Simulation summary

When a parallel bilayer of MoS2 in AbA BcB stacking (sites lettered from the bottom, anions in capitals, doped by two symmetric gates, carriers at 300 K, atoms held fixed, steps are vacuum above minus below, each extrapolated to the plane midway between the outermost atoms) is calculated with rev-vdW-DF2 (remark: the same calculation in r2SCAN+rVV10 missed its lab check), the potential step ΔV at 3×10¹³ cm⁻² electron doping is -22.8 mV.